the barium copper zinc phosphide Ba$_{3}$Cu$_{2}$Zn$_{2}$P$_{4}$ [P$\bar{3}$m1] was studied in r2SCAN meta-GGA, where its 450 nm reflectance equals 36 %, its 550 nm reflectance equals 40 %, its 633 nm reflectance equals 40 % and its 650 nm reflectance equals 40 %.
the potassium copper nickel fluoride K$_{4}$CuNi$_{3}$F$_{12}$ [I4/mmm] was studied in r2SCAN+U, where its V$_{zz}$ at the K nucleus equals -0.29 ×10²¹ V/m², its quadrupole asymmetry parameter for potassium equals 0.63, its absolute value of the nuclear quadrupole coupling constant of potassium equals 0.424 MHz, its frequency of the uppermost K NQR line equals 0.225 MHz, its V$_{zz}$ at the Cu nucleus equals -30.0 ×10²¹ V/m² and its quadrupole asymmetry parameter for copper equals 0.00.